Simulation summary

Formula; Case; Functional; Remark; Peak electron-impact TICS [Å²]
gaseous In(NMe3); name: (trimethylamine)indium; binary-encounter-Bethe (BEB) theory on Hartree-Fock orbitals with an ωB97M-V threshold; this method missed its lab check; 15.8
gaseous GaMe(OAc); name: (acetato)(methyl)gallium; binary-encounter-Bethe (BEB) theory on G0W0 levels//ωB97X-D3(BJ); this method missed its lab check; 14.2
gaseous SiCl2(SH); name: dichloro(sulfanyl)silicon; binary-encounter-Bethe (BEB) theory on Hartree-Fock orbitals with an ωB97M-V threshold; this method missed its lab check; 12.7
gaseous SiF2(OH); name: difluoro(hydroxo)silicon; binary-encounter-Bethe (BEB) theory on Hartree-Fock orbitals with an ωB97M-V threshold; this method missed its lab check; 5.85
gaseous In(NEtMe)3; name: tris(ethylmethylamido)indium; binary-encounter-Bethe (BEB) theory on G0W0 levels//ωB97X-D3(BJ); this method missed its lab check; 40.0
gaseous SeH(SH); name: hydrido(sulfanyl)selenium; binary-encounter-Bethe (BEB) theory on Hartree-Fock orbitals with an ωB97M-V threshold; this method missed its lab check; 8.65
gaseous SiMe2(NH2)2; name: diaminodimethylsilane; binary-encounter-Bethe (BEB) theory on Hartree-Fock orbitals with an ωB97M-V threshold; this method missed its lab check; 14.0
gaseous AsH(CF3); name: hydrido(trifluoromethyl)arsenic; binary-encounter-Bethe (BEB) theory on G0W0 levels//ωB97X-D3(BJ); this method missed its lab check; 8.83